Computed values

Q: What does LDA give for AuCu2 [P-3m1, No. 164] (uniaxial [0001] strain of -1%)?
A: The V/N is 13.2 Å3/atom.